Calculated properties

| compound | symmetry | case | method | cubic anharmonicity of the forces at classical thermal amplitudes as a percentage of the harmonic term | four-phonon percentage of the total scattering rate of heat-carrying phonons | percentage of κ$_{lat}$ carried by phonon coherences |
|---|---|---|---|---|---|---|
| AgMnSnSe4 | Imma | at 300 K | r2SCAN | 23 | 10 | 9 |